{"formula": "initially bare Si(111), with adatoms and rest atoms (2×2), after adsorbing 5.2 Br per nm²", "case": "1.53 nm² cell", "xc": "r2SCAN+rVV10", "remark": "a rebuilt layer, which a real surface needn't reach; this method missed its lab check on level shifts", "change in the vacuum level from the unmodified surface, with potentials aligned deep in the slab [eV]": 0.46}
{"formula": "H-terminated Ge(110) (one H per top Ge atom) with 1.5 H per nm² additionally adsorbed", "case": "lateral cell area of 1.36 nm²", "xc": "HSE06//r2SCAN+rVV10", "remark": "a rebuilt layer, which a real surface needn't reach; r2SCAN+rVV10 missed its lab check on level shifts", "change in the vacuum level from the unmodified surface, with potentials aligned deep in the slab [eV]": 0.05}
{"formula": "SrO-terminated tetragonal SrTiO₃(001), hydroxylated and reconstructed, with bridging OH (two Sr each) and lattice OH, plus 3.3 adsorbed HCl per nm²", "case": "lateral cell area of 1.21 nm²", "xc": "r2SCAN+rVV10", "remark": "a rebuilt layer, which a real surface needn't reach", "change in the vacuum level from the unmodified surface, with potentials aligned deep in the slab [eV]": 1.46}